r2SCAN meta-GGA predicts that DyPt2Si2 [I4/mmm] has a mean Bader charge (Dy) of 1.71 e, a mean Bader charge (Pt) of -1.35 e and a mean Bader charge (Si) of 0.50 e. r2SCAN+rVV10 gives trigonal In3SbTe2 (IST) [P-3m1, #164] a band centre from the Fermi level (filled shells, Sb 5p) of -2.79 eV, an electrons per atom (filled shells, Te 5s) of 1.7, a band centre from the Fermi level (filled shells, Te 5s) of -11.57 eV, an electrons per atom (filled shells, Te 5p) of 4.2 and a band centre from the Fermi level (filled shells, Te 5p) of -3.21 eV. r2SCAN meta-GGA predicts that monoclinic SrTi(PO4)2 [C2/m, #12] has a shear modulus of 51.4 GPa, a Young's modulus of 126 GPa, a Poisson ratio of 0.22, a density of 3.48 g/cm³, a hydrostatic bulk modulus of 66.4 GPa and a universal anisotropy index of 0.87. Measurements on SrTi(PO4)2 (C2/c) find a density of 3.492 g/cm³ (single crystal, 298 K, X-ray density, single-crystal X-ray diffraction). r2SCAN shifted to the HSE06 gap predicts that dolomite-type MgCd(CO3)2 [R-3] has an onset of direct absorption at 1 per μm of 6.51 eV, a theoretical onset above band gap of 0.81 eV, an onset of direct absorption at 10 per μm of 7.02 eV, a direct absorption at 589 nm of 0.00 per μm and an efficiency of an ideal solar cell 0.5 μm thick by direct absorption of 0.0 %.